Simulation summary

At the MACE-MPA-0+D3(BJ) (machine-learned potential) level, In$_4$Ba$_3$O$_9$ (space group No. 148) shows a formation energy per atom of -2.20 eV atom⁻¹.